Computed values

- amorphous In-Zn-O with In:Zn = 1:3, Zn atom (bonded to 4 O; 3.99 Å from the defect) at an O vacancy (charge 0; the missing O was bonded to 2 In and 1 Zn; nearest metals In at 2.0 Å, In at 2.1 Å, Zn at 2.6 Å, Zn at 2.8 Å and Zn at 3.4 Å): LAK on r2SCAN geometries (remark: such values missed their lab check; a learned potential made the glass; it may ionize in a larger cell) zinc-67 quadrupolar coupling C_Q 20.4 MHz
- amorphous 2:1:3 indium-gallium-zinc oxide, Zn atom (bonded to 4 O; 3.65 Å from the defect) at interstitial H (charge -1; as H on metal; nearest metals Zn at 1.7 Å, Zn at 1.8 Å, Zn at 1.9 Å, Ga at 3.5 Å and In at 3.5 Å): r²SCAN (remark: such values missed their lab check; a learned potential made the glass; usually not the lowest form at this charge; includes a lasting rearrangement of the glass; the sign means little, as η is near 1) zinc-67 quadrupolar coupling C_Q -16.0 MHz, EFG asymmetry parameter η 0.99
- amorphous 2:1:2 indium-gallium-zinc oxide, Zn atom (bonded to 5 O; 4.00 Å from the defect) at an O vacancy holding one H (charge -1; as H on metal; the missing O was bonded to 1 In, 1 Ga and 1 Zn; nearest metals Ga at 1.8 Å, Zn at 1.9 Å, Zn at 2.5 Å, In at 2.7 Å and Ga at 3.6 Å): r²SCAN (remark: such values missed their lab check; a learned potential made the glass; it may ionize in a larger cell; metals trap two of the electrons, and in HSE06 such forms are almost never as stable as charge +1) zinc-67 quadrupolar coupling C_Q 16.6 MHz, EFG asymmetry parameter η 0.53
- amorphous 3:2:1 indium-gallium-zinc oxide, Zn atom (bonded to 4 O; 2.57 Å from the defect) at interstitial H (charge +1; as a hydroxyl; nearest metals Ga at 2.4 Å, Zn at 2.4 Å, Zn at 2.6 Å, In at 2.6 Å and In at 2.7 Å): LAK on r2SCAN geometries (remark: such values missed their lab check; a learned potential made the glass) zinc-67 quadrupolar coupling C_Q 32.7 MHz
- amorphous In-Zn oxide (In:Zn = 1:5), Zn atom (bonded to 4 O; 2.92 Å from the defect) at interstitial H (charge +1; as a hydroxyl; nearest metals Zn at 2.3 Å, Zn at 2.3 Å, Zn at 2.6 Å, Zn at 2.6 Å and Zn at 2.7 Å): r²SCAN (remark: such values missed their lab check; a learned potential made the glass) zinc-67 quadrupolar coupling C_Q 33.9 MHz, EFG asymmetry parameter η 0.59
- amorphous 5:1:3 indium-gallium-zinc oxide, Zn atom (bonded to 6 O; to 5 O without the defect; 2.92 Å from the defect) at interstitial H (charge -1; as a hydroxyl; nearest metals Ga at 2.3 Å, Zn at 2.4 Å, In at 2.7 Å, Zn at 2.8 Å and In at 2.9 Å): r²SCAN (remark: such values missed their lab check; a learned potential made the glass; it may ionize in a larger cell; metals trap two of the electrons, and in HSE06 such forms are almost never as stable as charge +1; includes a lasting rearrangement of the glass) zinc-67 quadrupolar coupling C_Q 15.5 MHz, EFG asymmetry parameter η 0.89
- amorphous In-Ga-Zn oxide (In:Ga:Zn = 2:3:1), Zn atom (bonded to 4 O; 3.96 Å from the defect) at an O vacancy (charge 0; the missing O was bonded to 3 In and 1 Ga; nearest metals In at 1.7 Å, In at 2.3 Å, Ga at 2.5 Å, Ga at 2.8 Å and In at 2.8 Å): HSE06 on r2SCAN geometries (remark: such values missed their lab check; a learned potential made the glass) zinc-67 quadrupolar coupling C_Q 22.3 MHz
- amorphous Ga-Zn oxide (Ga:Zn = 1:2), Zn atom (bonded to 4 O; 3.55 Å from the defect) at an O vacancy (charge 0; the missing O was bonded to 1 Ga and 2 Zn; nearest metals Zn at 1.6 Å, Zn at 1.6 Å, Ga at 1.6 Å, Zn at 3.3 Å and Zn at 3.4 Å): HSE06 on r2SCAN geometries (remark: such values missed their lab check; a learned potential made the glass) zinc-67 quadrupolar coupling C_Q -24.6 MHz
- amorphous Ga-Zn-O with Ga:Zn = 2:1, Zn atom (bonded to 4 O; to 5 O without the defect; 2.32 Å from the defect) at an O vacancy (charge +2; the missing O was bonded to 2 Ga and 1 Zn; nearest metals Ga at 1.8 Å, Zn at 2.3 Å, Ga at 2.4 Å, Ga at 3.1 Å and Ga at 3.1 Å): r²SCAN (remark: such values missed their lab check; a learned potential made the glass) zinc-67 quadrupolar coupling C_Q 18.9 MHz, EFG asymmetry parameter η 0.81
- amorphous In-Zn-O with In:Zn = 1:2, Zn atom (bonded to 4 O at 1.94 to 2.02 Å), defect-free quenched configuration #5: r²SCAN (remark: such values missed their lab check; a learned potential made the glass) zinc-67 quadrupolar coupling C_Q -13.5 MHz, EFG asymmetry parameter η 0.37
- amorphous InGaZnO4, Zn atom (neighbours O at 1.83, 1.86 and 1.97 Å; nearest metal Zn at 2.76 Å; 3.94 Å from the defect) at interstitial H (charge +1; as a hydroxyl; nearest metals Zn at 2.6 Å, In at 2.6 Å, Ga at 2.6 Å, In at 2.7 Å and Zn at 2.8 Å): r²SCAN (remark: such values missed their lab check; a learned potential made the glass; includes a lasting rearrangement of the glass) zinc-67 quadrupolar coupling C_Q 51.7 MHz, EFG asymmetry parameter η 0.66
- amorphous Ga-Zn-O with Ga:Zn = 1:5, Zn atom (bonded to 4 O at 1.96 to 2.12 Å) (the higher in coupling of 2 such), defect-free quenched configuration #4: HSE06 on r2SCAN geometries (remark: such values missed their lab check; a learned potential made the glass) zinc-67 quadrupolar coupling C_Q 38.6 MHz